Simulation summary

crystal, space group, system, functional, mean electron mass [electron masses]
β-SiBr4, -, -1.5% [001] uniaxial strain, rev-vdW-DF2, 0.61
Al3GaO6, R3, -, LDA, 0.40
GeSi4C5, R3m, -, GGA-PBEsol, 0.32
AgK5S3, P-62m, -, GGA-PBEsol, 0.31